DFT results

- Li4FeO4 in P-1: r²SCAN+U V/N 9.8 Å^3/atom